Simulation summary

cubic strontium bismuth nitride (Sr3BiN) (#221) by r2SCAN+rVV10 => formation energy -1.11 eV per atom
orthorhombic intermetallic Zr2Ga3 (#71), spin polarization neglected by DFT (r2SCAN) => formation energy -0.65 eV per atom
tetragonal rubidium tetrabromopalladate (#123) by r2SCAN+rVV10 => formation energy -1.33 eV per atom
rhombohedral barium tantalum oxide (Ba3Ta2O8) (#166) by DFT (r2SCAN) => formation energy -3.23 eV per atom
hexagonal intermetallic Pt5Sn (#193) by DFT (r2SCAN) => formation energy -0.21 eV per atom
B2 MgAu (Pm-3m) by DFT (r2SCAN) => formation energy -0.61 eV per atom
tetragonal WSiO5 (#85) by r2SCAN+rVV10 => formation energy -2.63 eV per atom
CeNiGa (Pnma) by DFT (r2SCAN) => formation energy -0.58 eV per atom